Calculated properties

At the r²SCAN level, the (110) surface of AlNbO4 [P2/c] shows a surface energy γ of 1.29 J/m2.

At the r2SCAN+rVV10 level, La3Sb2Te [Immm, orthorhombic] shows a cell volume per atom of 34.4 A^3/atom.

According to r²SCAN, Ag2MgGeTe4 [I-4] (temperature: 300) has a c-axis lattice thermal conductivity at 300 K from the Boltzmann transport equation with r2SCAN of 1.11 W/m-K.

At the r2SCAN, from the optical spectrum level, V5Ge [Cmmm, orthorhombic] shows a Drude plasma energy ħω_p of 3.22 eV.

According to DD-RSH-CAM, alpha-MgSO4 has a calculated lowest direct band-to-band transition energy minus band gap in DD-RSH-CAM of 0.10 eV.

According to Boltzmann equation in r2SCAN+rVV10, Cs4P2Se9 [C2/c, monoclinic] has a fraction of the phonon thermal conductivity carried by interband tunneling at 300 K (r2SCAN BTE) of 40.70 %, an anisotropy factor κ_lat(max)/κ_lat(min) at T = 300 K from the BTE with the r2SCAN meta-GGA of 1.44, a κ_lat along the lowest-conductivity axis (T = 300 K, BTE, r²SCAN) of 0.28 W/m-K, a mean relative phonon linewidth at 300 K (BTE, r2SCAN) of 5.41 % and a r2SCAN BTE lattice thermal conductivity at 300 K, averaged over x, y and z of 0.32 W/m-K.

At the GGA-PBEsol level, Mg2Ni3Sn2 [R3m, rhombohedral] shows a shear modulus of 46 GPa and an elastic modulus (E) of 121 GPa.

At the r²SCAN level, the (010) surface of CaMg2F6 [C2/m] shows a surface energy γ of 0.69 J/m2.

According to r2SCAN+rVV10, the (013) surface plane of TlWSbO6 [Ima2, orthorhombic] has a surface energy γ of 1.10 J/m2.

At the HSE level, Hg3CdTe4 [P-43m, cubic] shows a calculated smallest direct band-gap energy Eg,dir of 0.33 eV.

According to r²SCAN, Cs4PaO5 [I4] has a formation energy per atom of -2.24 eV/atom.

According to r²SCAN, Al2SiTe [Pna21, orthorhombic] has a shear modulus of 32 GPa and an elastic modulus (E) of 81 GPa.

At the r2SCAN+rVV10 level, In2BiAs [I-42d, tetragonal] shows a phonon MFP at 50% of cumulative κL at 300 K from the Boltzmann transport equation with r2SCAN of 197.5 nm and a τ_4ph⁻¹/τ_tot⁻¹ for heat-carrying modes (r2SCAN-BTE, T = 300 K) of 23.6 %.

At the HSE level, Sc4C3 [I-43d, cubic] shows a calculated smallest direct band-gap energy Eg,dir of 1.01 eV.

At the r²SCAN level, TiNbB4 [P6/mmm] shows a formation energy per atom of -0.96 eV/atom.

At the HSE06+D3 level, BaSnS3 [Pnma] shows a calculated smallest direct band-gap energy Eg,dir of 1.97 eV, a volumetric mass density of 5.00 g/cc and an energy above the lowest-energy combination of other phases of -31 meV atom⁻¹. Experimentally, BaSnS3 (monoclinic) has a density of 4.14 g/cm³ (experimental).

At the GGA-PBEsol level, CaPbTi2O6 [Pmc21, orthorhombic] shows a shear modulus of 69 GPa and an elastic modulus (E) of 177 GPa.

At the r2SCAN+rVV10 level, LiRhPb4 [I4/mcm, tetragonal] shows a bulk modulus of 57 GPa.

According to G₀W₀@r2SCAN, HfNbC2 [R-3m] has a band narrowing at EF from r2SCAN to G0W0 of -1 %, a width of the occupied bands in r²SCAN-based single-shot GW of 7.28 eV and a quasiparticle renormalization factor Z at EF from G₀W₀ on top of r²SCAN of 0.744.

According to r²SCAN, HfNiGa [P-62m, hexagonal] has a formation energy per atom of -0.68 eV/atom.

At the strained cells' levels (r2SCAN, without spin-orbit coupling) level, K3P [P63/mmc, hexagonal] shows a deformation potential Ξ of the conduction band of 0.5 eV.

At the the bands' velocities (r2SCAN, with PBEsol's spin-orbit correction) level, LuPt [Pnma] shows an intraband plasma energy at the r2SCAN level of 3.80 eV.

According to r²SCAN, La3SnO [Pm-3m, cubic] has a shear modulus of 37 GPa and an elastic modulus (E) of 95 GPa.

According to HSE, MnZr2Se4 [C2/m, monoclinic] (remark: without scattering by electrons or spins, k-mesh untested; metallic, and in good metals electrons carry most of the heat; the lattice part leaves out scattering by electrons, so may be too high) has a lattice thermal conductivity κa at 300 K (Boltzmann transport, HSE06 hybrid functional) of 1.65 W/m-K, a HSE06-BTE κl ∥ b at 300 K of 2.58 W/m-K, a lattice thermal conductivity along the c axis at 300 K (BTE, HSE06) of 1.55 W/m-K, an average isotopically pure lattice thermal conductivity at 300 K (BTE, HSE06) of 1.95 W/m-K and a lattice thermal conductivity along the most conductive direction at 300 K from the Boltzmann transport equation with HSE06 of 2.58 W/m-K.

At the r²SCAN level, the (101) surface plane of La3Al2 [Immm, orthorhombic] shows a work function φ of 2.31 eV.

According to r²SCAN, the (111) surface plane of Ba4InBi4 [P-43n, cubic] (remark: perhaps lowered by a distortion) has a surface energy γ of 0.53 J/m2.

According to r²SCAN, YSc3Ni4 [R-3m] has a cell volume per atom of 16.6 A^3/atom.

According to r2SCAN+U, brownmillerite-type Sr2Fe2O5 [Ima2, orthorhombic] has a highest longitudinal piezoelectric charge constant of 4.6 pC/N, a maximum longitudinal piezoelectric stress coefficient of 0.56 C/m², a largest transverse piezoelectric stress coefficient e31,f of a film clamped in plane of 0.74 C/m², a hydrostatic piezoelectric strain constant of 0.9 pC/N, an algebraically smallest principal piezoelectric strain constant under a polar-axis field of -3.5 pC/N and a max. piezoelectric shear coefficient d_shear of 8.9 pC/N.

According to a photodiode's simulation (drift-diffusion, with HSE06's gap and AMSET on r2SCAN's bands), Sr3In2P4 [Pnnm, orthorhombic] has a photodetector bandwidth of 6.99 GHz, a product of 3 dB bandwidth and QE of 6.99 GHz, a photodiode saturation current density of 389.3 A/cm² and a photodiode quantum efficiency (QE) at 355 nm of 100 %.

At the r2SCAN+rVV10, quasi-harmonic to first order level, Mg2HgCdS4 [I-42m, tetragonal] shows a r2SCAN average linear TEC in the range 300–1000 K of 4.8 ppm/°C, a r2SCAN thermal pressure coefficient at 300 K of 0.71 MPa/K, an average Grüneisen parameter at 300 K (r2SCAN) of 0.45 and an average linear CTE at 300 K (r2SCAN) of 3.9 ppm/°C.

At the r2SCAN+rVV10 level, the (100) surface plane of La4SnBi2 [I-42d, tetragonal] shows a surface energy γ of 0.92 J/m2.

At the r²SCAN level, the (120) surface plane of Lu2ZrO5 [P-1, triclinic] shows an ionization energy of 6.11 eV.